DFT results

Crystal; Symmetry; Method; Remark; Result
AsY₂; Cmcm; r2SCAN+rVV10; -; "colour CIELAB (L*) 68; colour CIELAB (a*) 3; colour CIELAB (b*) 11; colour CIELAB (C*) 11"
Co₉ScZr₂; R-3m; r²SCAN; -; "plasma frequency 2.78 eV; rms Fermi velocity 2.04 ×10⁵ m/s; resistivity times mean free path 16.7 ×10⁻¹⁶ Ω m²; lowest plasma frequency 2.66 eV; highest plasma frequency 2.83 eV; resistivity times mean free path along best axis 16.0 ×10⁻¹⁶ Ω m²"
CoTi₆Zn; I4/mmm; r2SCAN+SOC; -; "orbital moments (spins along c, Co) 0.049 μB; orbital moments (spins along [1 −1 0], Co) 0.049 μB"
Co₂In₃La₇; Cmmm; r²SCAN; -; "width of hyperbolic range 0.00 eV; mean interband ε2 from 800 to 2500 nm 43"
FeP₂RuSc; I-4m2; r²SCAN; -; "plasma frequency 4.02 eV; rms Fermi velocity 4.38 ×10⁵ m/s; resistivity times mean free path 14.8 ×10⁻¹⁶ Ω m²; lowest plasma frequency 3.50 eV; highest plasma frequency 4.90 eV; resistivity times mean free path along best axis 10.7 ×10⁻¹⁶ Ω m²"
MnSe₄Zr; P2/m; HSE; -; calculated least direct gap 0.46 eV
SSiTh; I4/mmm; r²SCAN; -; "mean Bader charge (Th) 2.00 e; mean Bader charge (Si) -0.72 e; mean Bader charge (S) -1.28 e"
GeN₅TaTb₂; Cmc2₁; r²SCAN; 4f levels left out; calculated band gap 0.6 eV
Ga₂In₈Mg; Cmmm; r²SCAN; -; "electrons per atom (filled shells, Ga 4p) 2.0; band centre from the Fermi level (filled shells, Ga 4p) -3.75 eV"
Au₂C₂NbTi₃; P3m1; r²SCAN; -; "plasma frequency 3.00 eV; rms Fermi velocity 2.56 ×10⁵ m/s; resistivity times mean free path 15.5 ×10⁻¹⁶ Ω m²; lowest plasma frequency 2.74 eV; highest plasma frequency 3.13 eV; resistivity times mean free path along best axis 14.6 ×10⁻¹⁶ Ω m²"
Br₈CeHg₂K; P-1; r2SCAN+rVV10; -; formation energy -1.3 eV/atom
GaO₄ScZn; R3m; r²SCAN; -; "mean Bader charge (Zn) 1.31 e; mean Bader charge (Sc) 2.12 e; mean Bader charge (Ga) 1.99 e; mean Bader charge (O) -1.35 e"